DFT results

[transition-state theory on ωB97M-V//r2SCAN+rVV10] amorphous HfO2 with 6.7 OH per nm², methoxo(methyl)bis(methylcyclopentadienyl)hafnium adsorbed, 1.19 nm² cell (remark: not checked against measurements; one patch of a glass that a learned potential made): Arrhenius activation energy of molecular desorption (250 °C) = 1.57 eV, log10 of the rate constant of molecular desorption in s⁻¹ (150 °C) = 0.7, log10 of the rate constant of molecular desorption in s⁻¹ (250 °C) = 4.3, log10 of the rate constant of molecular desorption in s⁻¹ (350 °C) = 6.7, log10 of the rate constant of molecular desorption in s⁻¹ (450 °C) = 8.4
[transition-state theory on optB88-vdW//r2SCAN+rVV10] amorphous SiO2 with 4.1 OH/nm², tetrakis(dimethylamido)hafnium adsorbed on a full inhibitor layer of acetic acid (bound by AcOH + OH* → C2H3O2* + H2O; 3.4 per nm²), lateral cell area: 1.45 nm² (remark: not checked against measurements; one patch of a glass that a learned potential made; the slab has a lower form; with estimated vibrations): Arrhenius activation energy of molecular desorption (250 °C) = 1.15 eV, log10 of the rate constant of molecular desorption in s⁻¹ (150 °C) = 8.5, log10 of the rate constant of molecular desorption in s⁻¹ (250 °C) = 11.2, log10 of the rate constant of molecular desorption in s⁻¹ (350 °C) = 12.9
[transition-state theory on optB88-vdW//r2SCAN+rVV10] pristine Ru(0001), bis(2,4-dimethylpentadienyl)ruthenium adsorbed, lateral cell area: 1.01 nm² (remark: not checked against measurements; crowded by its periodic images; the adsorbed molecule has a nearly broken bond): Arrhenius activation energy of molecular desorption (250 °C) = 2.92 eV, log10 of the rate constant of molecular desorption in s⁻¹ (150 °C) = -15.1, log10 of the rate constant of molecular desorption in s⁻¹ (250 °C) = -8.5, log10 of the rate constant of molecular desorption in s⁻¹ (350 °C) = -4.0, log10 of the rate constant of molecular desorption in s⁻¹ (450 °C) = -0.8
[transition-state theory on rev-vdW-DF2//r2SCAN+rVV10] pristine Pt(111), tricarbonyl(2,3-dimethylbutadiene)ruthenium adsorbed, lateral cell area: 1.07 nm² (remark: this method missed its lab check on desorption; its electronic state is in doubt; the adsorbed molecule has a nearly broken bond): Arrhenius activation energy of molecular desorption (250 °C) = 2.38 eV, log10 of the rate constant of molecular desorption in s⁻¹ (150 °C) = -8.3, log10 of the rate constant of molecular desorption in s⁻¹ (250 °C) = -2.9, log10 of the rate constant of molecular desorption in s⁻¹ (350 °C) = 0.8, log10 of the rate constant of molecular desorption in s⁻¹ (450 °C) = 3.4
[transition-state theory on rev-vdW-DF2//r2SCAN+rVV10] pristine W(110), (cyclopentadienyl)trimethoxohafnium adsorbed on a full inhibitor layer of butanethiol (bound by BuSH → C4H9* + S* + ½ H2; 2.7 per nm²), lateral cell area: 1.48 nm² (remark: not checked against measurements; with estimated vibrations): Arrhenius activation energy of molecular desorption (250 °C) = 0.64 eV, log10 of the rate constant of molecular desorption in s⁻¹ (150 °C) = 10.6, log10 of the rate constant of molecular desorption in s⁻¹ (250 °C) = 12.1, log10 of the rate constant of molecular desorption in s⁻¹ (350 °C) = 13.1
[transition-state theory on optB88-vdW//r2SCAN+rVV10] amorphous Si3N4 with 4.3 NH2 and 4.3 NH per nm², N,N-dimethylaniline adsorbed, 1.16 nm² cell (remark: not checked against measurements; one patch of a glass that a learned potential made; the reference surface relaxed to a lower form; the slab has a lower form): Arrhenius activation energy of molecular desorption (250 °C) = 0.82 eV, log10 of the rate constant of molecular desorption in s⁻¹ (150 °C) = 7.7, log10 of the rate constant of molecular desorption in s⁻¹ (250 °C) = 9.6, log10 of the rate constant of molecular desorption in s⁻¹ (350 °C) = 10.8, log10 of the rate constant of molecular desorption in s⁻¹ (450 °C) = 11.7
[transition-state theory on ωB97M-V//r2SCAN+rVV10] hydroxylated m-ZrO2(-111) slab carrying 4.5 bridging OH per nm², tetrakis(dimethylamido)hafnium adsorbed on a full inhibitor layer of butylphosphonic acid (bound by BuPO3H2 + OH* → PC4H10O3* + H2O; 4.5 per nm²), less one molecule per cell,, lateral cell area: 1.33 nm² (remark: not checked against measurements; the reference layer relaxed to a lower form; with estimated vibrations): Arrhenius activation energy of molecular desorption (250 °C) = 0.80 eV, log10 of the rate constant of molecular desorption in s⁻¹ (150 °C) = 9.5, log10 of the rate constant of molecular desorption in s⁻¹ (250 °C) = 11.4, log10 of the rate constant of molecular desorption in s⁻¹ (350 °C) = 12.6
[transition-state theory on ωB97M-V//r2SCAN+rVV10] amorphous Ta2O5 with 4.7 OH per nm², carrying the product of O-H* + Ru(dmbd)(CO)3 → O-Ru(CO)3(dmbd·H)*, H2 adsorbed, 1.27 nm² cell (remark: not checked against measurements; one patch of a glass that a learned potential made; the precursor's own reaction is doubtful; the slab has a lower form): Arrhenius activation energy of molecular desorption (250 °C) = 0.05 eV, log10 of the rate constant of molecular desorption in s⁻¹ (150 °C) = 12.1, log10 of the rate constant of molecular desorption in s⁻¹ (250 °C) = 12.2, log10 of the rate constant of molecular desorption in s⁻¹ (350 °C) = 12.3, log10 of the rate constant of molecular desorption in s⁻¹ (450 °C) = 12.3
[transition-state theory on HSE06-D3(BJ)//r2SCAN+rVV10] amorphous Al2O3 with 7.2 OH/nm², MoO2Cl2 adsorbed on a full inhibitor layer of pyrrole (bound by pyrrole + OH* → C4H4N* + H2O; 2.7 per nm²), lateral cell area: 1.11 nm² (remark: not checked against measurements; one patch of a glass that a learned potential made; the slab has a lower form; with estimated vibrations): Arrhenius activation energy of molecular desorption (400 °C) = 1.04 eV, log10 of the rate constant of molecular desorption in s⁻¹ (250 °C) = 7.6, log10 of the rate constant of molecular desorption in s⁻¹ (400 °C) = 9.9, log10 of the rate constant of molecular desorption in s⁻¹ (550 °C) = 11.3
[transition-state theory on optB88-vdW//r2SCAN+rVV10] pristine Mo(110), MoO2Cl2 adsorbed on a full inhibitor layer of 1,2,4-triazole (bound by triazole → C2H3N3*; 2.6 per nm²), lateral cell area: 1.54 nm² (remark: not checked against measurements; with estimated vibrations): Arrhenius activation energy of molecular desorption (400 °C) = 2.45 eV, log10 of the rate constant of molecular desorption in s⁻¹ (250 °C) = -5.5, log10 of the rate constant of molecular desorption in s⁻¹ (400 °C) = -0.2, log10 of the rate constant of molecular desorption in s⁻¹ (550 °C) = 3.2
[transition-state theory on HSE06-D3(BJ)//r2SCAN+rVV10] Cu2O(100) with 5.6 bridging OH per nm² (a model of copper's native oxide), tetrakis(dimethylamido)hafnium adsorbed on a full inhibitor layer of 3-hexyne (bound by hexyne + H* → C6H11*; 2.8 per nm²), less one molecule per cell,, 1.43 nm² cell (remark: not checked against measurements; with estimated vibrations): Arrhenius activation energy of molecular desorption (250 °C) = 0.78 eV, log10 of the rate constant of molecular desorption in s⁻¹ (150 °C) = 9.8, log10 of the rate constant of molecular desorption in s⁻¹ (250 °C) = 11.6, log10 of the rate constant of molecular desorption in s⁻¹ (350 °C) = 12.8
[transition-state theory on HSE06-D3(BJ)//r2SCAN+rVV10] amorphous TiO2 with 4.1 OH/nm², tricarbonyl(trimethylenemethane)ruthenium adsorbed on a full inhibitor layer of acetic acid (bound by AcOH + OH* → C2H3O2* + H2O; 4.1 per nm²), less one molecule per cell,, lateral cell area: 1.46 nm² (remark: not checked against measurements; one patch of a glass that a learned potential made; with estimated vibrations): Arrhenius activation energy of molecular desorption (250 °C) = 0.81 eV, log10 of the rate constant of molecular desorption in s⁻¹ (150 °C) = 7.9, log10 of the rate constant of molecular desorption in s⁻¹ (250 °C) = 9.8, log10 of the rate constant of molecular desorption in s⁻¹ (350 °C) = 11.0